DFT results

When a free-standing 2D crystal of indium monosulfide (strained +0.5% along both in-plane axes) is calculated with DFT-LDA, the electron effective mass m* is 0.37 mₑ.

We ran DFT (PBE) on HZO (Pc) and found that its electron effective mass m* is 1.65 mₑ.

We ran DFT-LDA on Ba2 O9 Pb1 Zr3 (P4/mmm) (remark: doubtful) and found that its electron effective mass m* is 0.58 mₑ.

When Hf2 O8 Sc1 Ta1 (I4̄) ((001)-plane biaxial strain: +1%) is calculated with rSCAN, the electron effective mass m* is 1.75 mₑ.

We ran DFT (PBEsol) on Al2 N4 Sc1 Y1 (Pmm2) ((100)-plane biaxial strain: -2.25%) and found that its electron effective mass m* is 0.33 mₑ.

When cesium sodium yttrium chloride (P4/mmm) (at 8 GPa) is calculated with DFT (PBEsol), the electron effective mass m* is 0.90 mₑ.

We ran DFT (PBEsol) on Ga3 Lu1 O6 (R3) and found that its electron effective mass m* is 0.25 mₑ.

We ran PBE+D3 on Ge3 N8 Si3 (Pm) ((010)-plane biaxial strain: +1%) and found that its electron effective mass m* is 0.42 mₑ.

When a free-standing 2D crystal of Bi1 S3 Sb1 is calculated with TPSS, the electron effective mass m* is 0.21 mₑ.

When C3 Si2 (R3m) ((0001)-plane biaxial strain: +1.5%) is calculated with DFT (PBEsol), the electron effective mass m* is 0.41 mₑ.

When Cl6 K2 Sn1 Sr1 (P4/mmm) is calculated with PBE+SOC, the electron effective mass m* is 0.27 mₑ.

We ran r2SCAN+D3(BJ) on Ag1 Al1 Cl1 P1 (R3m) and found that its electron effective mass m* is 0.23 mₑ.